DFT results

PET-MAD-S 1.6 (machine-learned potential) predicts that VLiNa2S2Se2 in P2 has an enthalpy of formation of -1.16 eV atom⁻¹.

SevenNet-l3i5 (machine-learned potential) gives GaSc3O6 in P-3m1 an enthalpy of formation of -2.93 eV atom⁻¹.

GGA-PBEsol predicts that ZnPtBa2N in P4/mmm has an enthalpy of formation of -0.45 eV atom⁻¹.

r²SCAN predicts that W2IrCo in I4/mmm has an enthalpy of formation of -0.05 eV atom⁻¹.

r2SCAN+D3(BJ) gives ordered SrCaSi0.5Ge0.5O4 in C2 an enthalpy of formation of -3.06 eV atom⁻¹.

HSE gives CuRb2KO2 in I4/mmm (remark: doubtful: it includes the strain energy of another functional's geometry) an enthalpy of formation of -0.96 eV atom⁻¹.

r²SCAN predicts that Sn2CaTe3 in P-3m1 has an enthalpy of formation of -0.78 eV atom⁻¹.

vdW-DF-cx gives In4NSb2As in Pmm2 an enthalpy of formation of 0.04 eV atom⁻¹.

DFT-LDA gives SnZn2Ge2O8 in C2/m (remark: doubtful: it includes the strain energy of another functional's geometry) an enthalpy of formation of -1.86 eV atom⁻¹.

GGA-PBEsol gives AgCuBeSiS4 in I-4 an enthalpy of formation of -0.56 eV atom⁻¹.

r2SCAN+SOC gives ordered TlAuSe0.5Te0.25S0.25 in Imm2 an enthalpy of formation of -0.22 eV atom⁻¹.

GGA-PBEsol predicts that RhTeS2 in C2/m has an enthalpy of formation of -0.35 eV atom⁻¹.

PET-OMAD-S (machine-learned potential) predicts that Ag3Zn in Pm-3m has an enthalpy of formation of -0.05 eV atom⁻¹.

r2SCAN+SOC gives CdZn4Se2Te3 in R3m (remark: doubtful: it includes the strain energy of another functional's geometry) an enthalpy of formation of -0.64 eV atom⁻¹.

SevenNet-0 (machine-learned potential) predicts that ScPt2Cu in I4/mmm has an enthalpy of formation of -0.89 eV atom⁻¹.

DFT-LDA predicts that VTa3Hf2C4 in C2 (remark: doubtful: it includes the strain energy of another functional's geometry) has an enthalpy of formation of -0.70 eV atom⁻¹.